{"compound": "PbBrI", "space_group": "F-43m", "system": "at 4 GPa", "method": "DFT-PBEsol", "unit-cell parameter a [Å]": 7.304, "ρ [g/cm³]": 7.058, "nearest-neighbor distance averaged over all atoms [Å]": 3.163}